According to SevenNet-0 (machine-learned potential), LaGaSn (P6/mmm) has a formation energy per atom of -0.57 eV per atom.

According to r2SCAN+D3(BJ), Nb<sub>3</sub>TeI<sub>7</sub> (No. 156) (+0.8% strain applied along the [11-20] axis) (remark: doubtful) has a hole effective mass m<sub>h</sub>* harmonically averaged over directions of 2.123 m_0.

According to CHGNet 0.3.0 (machine-learned potential), Mn<sub>2</sub>CoSi<sub>3</sub> (No. 65) (+3% strain applied along the [100] axis) has a volume per atom of 13.5 A^3/atom.

According to HSE12s, Ti4O5 (I4/m) (+2% biaxial strain in the (001) plane, other dimensions held) has a calculated E<sub>gap</sub> of 0.00 eV.